1. Li3TaO4 (Pmn21), -0.5% uniaxial strain along [001]: PBE electron effective mass 0.69 mₑ
2. ZrGeO4 (P-4m2, #115): PBEsol electron effective mass 0.26 mₑ
3. Ge2BiInS5 (P3m1, #156): LDA electron effective mass 0.27 mₑ
4. hexagonal BN, external pressure of 0.5 GPa: PBE electron effective mass 0.50 mₑ
5. γ-Ge3N4 (Fd-3m, #227), [110] axis strained uniaxially by +2%: PBE electron effective mass 0.18 mₑ
6. SnSeS (P1, #1): r2SCAN+D3(BJ) (remark: doubtful) electron effective mass 0.33 mₑ
7. BaSrTiZrO6 (F-43m, #216): PBEsol electron effective mass 0.58 mₑ
8. SnGeSeS3 (P1, #1), [001] axis strained uniaxially by -1%: PBEsol electron effective mass 0.29 mₑ
9. SrAl2B2O7 (R32, #155), lattice parameters set to BaAl2B2O7 values: r2SCAN+rVV10 electron effective mass 0.53 mₑ
10. SiO2 (C2/c, #15): r2SCAN electron effective mass 0.54 mₑ [observed: SiO2 (amorphous): electron mass = 0.5 m_e (film, tunnelling effective mass, thermally grown thin oxide, Fowler-Nordheim tunnelling)]
11. HfSSe (C2/m, #12), shear strain of +3.6% between the [010] and [100] directions: rev-vdW-DF2 electron effective mass 0.43 mₑ
12. PtO2, two-dimensional structure: revPBE electron effective mass 1.70 mₑ
13. Sc4InN5 (I4/m, #87): optB88-vdW electron effective mass 0.55 mₑ
14. SnBrI, two-dimensional structure: r2SCAN electron effective mass 0.31 mₑ
15. GeSi2O6 (C2, #5), +1.5% uniaxial deformation along [001], cell otherwise fixed: r2SCAN electron effective mass 0.53 mₑ
16. PbHfO3 (Cm): LDA electron effective mass 1.39 mₑ